According to DFT-r2SCAN, rhombohedral Ru₂Os₇As₆ (R3) has a density of states within about 0.4 eV of the Fermi level of 0.670 states/eV per atom and an energy of mixing from Ru3As2 and Os3As2 in the P-3m1 structure of 0.934 meV/atom.
According to AM05, orthorhombic PtNiAgO₄ (Imma) has a density of states within about 0.4 eV of the Fermi level of 0.282 states/eV per atom, a spin polarisation near the Fermi level of 56.01 % and a largest spin moment on one atom of 0.739 μB.
At the DFT (LDA) level, a neutral La vacancy in LaY2In (I-4m2) (36-atom cell) shows a density of states within about 0.4 eV of the Fermi level of 1.230 states/eV per atom.
According to OFR2, a neutral carbon monovacancy in trigonal VZr₂CN₂ (P3m1) (24-atom host supercell) (remark: doubtful: the cells may be in different spin or electronic states, so their differences needn't come from the stated change) has a density of states within about 0.4 eV of the Fermi level of 0.354 states/eV per atom.
According to DFT-r2SCAN, LaRh2 (P63/mmc) has a density of states within about 0.4 eV of the Fermi level of 0.682 states/eV per atom.
According to HSE06+D3(BJ), monoclinic Nb₂HfSnS₈ (P2/m) has a density of states within about 0.4 eV of the Fermi level of 0.333 states/eV per atom.
At the DFT-HSE06 level, Ca2Au8Sn (P-1) shows a density of states within about 0.4 eV of the Fermi level of 0.282 states/eV per atom.
According to DFT-HSE06, tetragonal Zn₂Ir₂LaB (P4/mmm) has a density of states within about 0.4 eV of the Fermi level of 0.229 states/eV per atom.
According to DFT-r2SCAN, a silicon atom occupying a carbon lattice site (site 1 of 2) in rhombohedral Ti₈C₄NO₃ (R-3m) (25% Si doping) has a density of states within about 0.4 eV of the Fermi level of 0.402 states/eV per atom.
According to TM, monoclinic WNb₃SeTe₇ (Cm) has a density of states within about 0.4 eV of the Fermi level of 0.631 states/eV per atom.
According to r²SCAN+rVV10, NbMo3Se8 (P-6m2) has a density of states within about 0.4 eV of the Fermi level of 0.221 states/eV per atom.
At the HISS level, an antimony atom occupying a tantalum lattice site in trigonal NbTaSi₃C₅ (P3m1) (1 of 4 replaced) shows a density of states within about 0.4 eV of the Fermi level of 0.152 states/eV per atom.
According to r²SCAN+rVV10, a zirconium atom occupying a titanium lattice site in trigonal titanium diboride (P-3m1) (1 of 18 replaced) has a density of states within about 0.4 eV of the Fermi level of 0.129 states/eV per atom.
At the DFT-PBEsol level, a neutral zirconium monovacancy (site 1 of 2) in triclinic Ti₃Zr₄N₇ (P-1) (28-atom host supercell) shows a density of states within about 0.4 eV of the Fermi level of 0.317 states/eV per atom.
At the DFT-r2SCAN level, a neutral antimony monovacancy in tetragonal TaTi₂Sb (P4₂/mmc) (32-atom host supercell) shows a density of states within about 0.4 eV of the Fermi level of 1.281 states/eV per atom.
According to OFR2, a neutral O interstitial in CrNbCN (P4/mmm) (32-atom cell) has a density of states within about 0.4 eV of the Fermi level of 0.360 states/eV per atom, a net spin moment of the cell of 0.003 μB and a largest spin moment on one atom of 2.537 μB.
At the DFT-PBEsol level, cubic In₁₅CrNi₁₆ (Fm-3m) shows a density of states within about 0.4 eV of the Fermi level of 0.529 states/eV per atom, a spin polarisation near the Fermi level of 0.87 % and a largest spin moment on one atom of 3.106 μB.
According to BEEF-vdW, a palladium atom occupying a platinum lattice site (5-fold site) in orthorhombic GaPt₂La (Pnma) (1 of 16 replaced) has a density of states within about 0.4 eV of the Fermi level of 0.523 states/eV per atom.
At the HSEsol level, Au substituting for Rh in Nb6MnRh (Pm-3) (1 in 4) shows a density of states within about 0.4 eV of the Fermi level of 0.581 states/eV per atom.
According to mBEEF, a neutral titanium monovacancy in hexagonal Ta₃Ti₂Ge₃ (P6₃/mcm) (32-atom host supercell) has a density of states within about 0.4 eV of the Fermi level of 0.746 states/eV per atom.
At the vdW-DF-C09 level, a neutral arsenic monovacancy in orthorhombic GaBAsSb (Pmm2) (32-atom host supercell) (remark: doubtful: a label or description may not fit the structure that was computed) shows a density of states within about 0.4 eV of the Fermi level of 0.131 states/eV per atom.
According to DFT-r2SCAN, hexagonal InAu₂Ca (P6₃/mmc) has a density of states within about 0.4 eV of the Fermi level of 0.369 states/eV per atom.
According to DFT-PBEsol, C14 Laves phase ScTc2 (P63/mmc) has a density of states within about 0.4 eV of the Fermi level of 0.914 states/eV per atom.
According to AM05, Co2HfSi2 (I4/mmm) has a density of states within about 0.4 eV of the Fermi level of 0.568 states/eV per atom.